DFT results

At the DFT-r2SCAN level, monoclinic Mo<sub>4</sub>WAl (space group C2/m, monoclinic) shows a DOS within ~0.2 eV of E<sub>F</sub> of 0.518 states/eV per atom.
According to MS0, rhombohedral Au<sub>2</sub>NiSn (space group R3m, rhombohedral) ([1-100], [0001] shear strain component = +1.8%) has a DOS within ~0.2 eV of E<sub>F</sub> of 0.554 states/eV per atom and a mean magnitude of the group velocity on the Fermi surface of 6.203 10⁵ m/s.
At the DFT-HSE06 level, tetragonal Mg<sub>3</sub>Y<sub>4</sub>Ag (space group P4/mmm, tetragonal) ((110) biaxial strain, ε = -0.5%) shows a DOS within ~0.2 eV of E<sub>F</sub> of 0.688 states/eV per atom.
At the DFT-HSE06 level, InGeP (space group R3m) shows a DOS within ~0.2 eV of E<sub>F</sub> of 0.258 states/eV per atom and a mean magnitude of the group velocity on the Fermi surface of 9.053 10⁵ m/s.